Computed values

PBEsol on HSE06 geometries run on aluminum nitride (AlN), Li_Al-Ti_Al, charge 0, spin 1/2, about Cs symmetry, nucleus: Ti with 4 N at 1.84 to 1.93 Å, part of the defect, 4.97 Å from the atom with the most spin (remark: not checked against measurements) finished: CQ(⁴⁷Ti) = -12.7 MHz
DFT-PBEsol run on Ca and Zr co-doped wurtzite AlN (16.7% and 16.7% of cation sites, respectively), (0001) film with εxx = εyy = +2% in the film plane, one Al32Ca8Zr8N48 SQS supercell, all dipoles reversed together via the layered hexagonal structure (remark: the same calculation in r2SCAN+rVV10 missed its lab check; real films switch at far lower fields) finished: Ec,int from the path's maximum slope, forward direction = 17.1 MV/cm, intrinsic Ec from the steepest slope of the path (backward) = 17.2 MV/cm